First-principles data

Task: estimate the HSE06 on r2SCAN geometries result for an In atom (bonded to 5 O; 3.67 Å from the defect) at an O vacancy (charge +2; the missing O was bonded to 1 In, 1 Ga and 1 Zn; nearest metals Ga at 2.3 Å, In at 2.5 Å, Zn at 2.7 Å, Ga at 2.7 Å and Ga at 3.2 Å) in amorphous-phase InGaZnO4 (remark: such values missed their lab check, which had only other elements; a learned potential made the glass).
Answer: quadrupole coupling C_Q of ¹¹⁵In -128 MHz